DFT results

Task: estimate the r²SCAN+rVV10 result for WHfCSi (R3m) (remark: doubtful).
Answer: DOS near E<sub>F</sub> (about ±0.2 eV) 0.239 states/eV per atom

Task: estimate the EAM (force field) result for FePdPt<sub>2</sub> (Pmmm) (shear strain of +1.5% between the [010] and [100] directions).
Answer: energy relative to the unstrained structure 0.978 meV atom⁻¹ and τ 1.507 GPa

Q: What does r²SCAN give for Mg<sub>2</sub>Cd<sub>2</sub>ZnHgTe<sub>6</sub> (C2) (biaxially strained by -1% in the (100) plane)?
A: The hole effective mass (harmonic mean over directions) is 0.270 mₑ, the energy relative to the unstrained structure is 0.910 meV atom⁻¹ and the average of the two in-plane principal stresses (tension taken as positive) is -0.440 GPa.

Task: estimate the r²SCAN+D3(BJ) result for Zr2As3PS12 (Pm) (+1.5% shear strain between [001] and [010]) (remark: without LO-TO splitting).
Answer: highest Γ-point phonon frequency 631 cm-1